DFT results

We ran B2GP-PLYP-D3(BJ)//ωB97X-D3(BJ) on the gas-phase dissociative electron attachment e⁻ + HfF3(NMe2) → HfF3⁻ + NMe2 (remark: not checked against measurements) and found that its thermochemical threshold at 0 K is 2.96 eV.

We ran ωB97M-V//ωB97X-D3(BJ) on the gas-phase dissociative ionization e⁻ + SeMe(SH) → Se(SH) + CH3⁺ + 2 e⁻ (remark: not checked against measurements) and found that its thermochemical threshold at 0 K is 12.12 eV.